Simulation summary

Compound & Symmetry & experiment & Theory & Modulus of rigidity (G) [GPa] & Young's modulus of elasticity [GPa] & Poisson ratio & Mass density [g/cm^3] & Modulus of hydrostatic compression [GPa] & Universal anisotropy index A^U \\
\hline
BaAc2ZnO5 & I4/mcm & - & r2SCAN & 53.6 & 138 & 0.29 & 8.25 & 108 & 0.01 \\
Ti3MnNi2Al3 & P-62m & - & r2SCAN & 58.3 & 154 & 0.32 & 5.24 & 142 & 0.07 \\
Sr5BiAs2 & I4/mcm & - & r²SCAN+rVV10 & 26.0 & 62.2 & 0.20 & 4.90 & 34.2 & 0.10 \\
Sc3NiPd2Ga3 & P-62m & - & r2SCAN & 39.6 & 107 & 0.35 & 6.86 & 117 & 1.2 \\
LaRh2P & Cmmm & - & r2SCAN & 61.7 & 162 & 0.32 & 8.49 & 147 & 0.17 \\
CaNb2Rh3 & P4/mmm & - & r2SCAN & 21.4 & 60.1 & 0.40 & 8.42 & 92.5 & 7.3 \\
In2ZrS3 & P21/m & - & r²SCAN+rVV10 & 13.9 & 35.2 & 0.27 & 4.71 & 23.6 & 3.4 \\
Ni2GaAl2 & P-3m1 & - & r2SCAN & 93.6 & 232 & 0.24 & 5.91 & 147 & 0.12 \\
CrSnAsO6 & P42nm & - & r²SCAN+U & 120 & 306 & 0.28 & 6.10 & 224 & 1.4 \\
CaCu2Ga5 & Immm & - & r2SCAN & 42.3 & 107 & 0.27 & 6.29 & 76.9 & 0.19 \\
CaPtAuAl2 & I4mm & - & r2SCAN & 26.6 & 73.1 & 0.37 & 8.27 & 95.1 & 0.79 \\
YMnAlS4 & Imma & - & r2SCAN & 34.8 & 91.1 & 0.31 & 3.32 & 79.5 & 0.18 \\
Mn3Ga & Fm-3m & Mn3Ga (tetragonal, I4/mmm): density 7184 kg/m³, or 7.184 g/cm³ (300 K, from X-ray cell) & r2SCAN & 41.6 & 109 & 0.31 & 6.67 & 93.0 & 7.4 \\
YMg5In6 & Immm & - & r2SCAN & 22.2 & 58.0 & 0.31 & 5.35 & 50.3 & 0.27 \\
Sr3Y3ScTe8 & R-3m & - & r²SCAN+rVV10 & 26.4 & 66.1 & 0.25 & 5.24 & 44.3 & 1.4 \\
SrZnAl3 & I4mm & - & r2SCAN & 49.8 & 118 & 0.18 & 3.70 & 61.4 & 0.12 \\